Computed values

Cr₂SbTe (space group P6̄m2, No. 187), under biaxial strain of +2.4% in the (0001) plane by DFT (LDA) => density of states within about 0.2 eV of the Fermi energy 0.658 states/eV per atom, average Fermi velocity 3.354 10⁵ m/s, electron spin polarization in an energy window around EF 37.71 %, max. atomic spin moment ms 3.190 Bohr magnetons